{"compound": "Si(111), with one H on each top Si atom, then modified (added HCl: 5.2 per nm²)", "system": "recoil ejection of SiCl3 from the surface, kick along the outward normal to the group SiCl3 as a whole, which has 1 Si-Si bond to the surface and whose Si lies 1.72 Å below the highest atom, 1.15 nm² cell at 0 K, one trajectory after a recoil of 6.102 eV", "method": "r2SCAN molecular dynamics", "vertical displacement of SiCl3 at 18.39 fs [Å]": 0.54, "vertical displacement of SiCl3 at 35.99 fs [Å]": 1.02, "vertical displacement of SiCl3 at 55.79 fs [Å]": 1.52, "vertical displacement of SiCl3 at 77.79 fs [Å]": 2.02, "vertical displacement of SiCl3 at 104.19 fs [Å]": 2.52, "vertical displacement of SiCl3 at 137.19 fs [Å]": 3.01}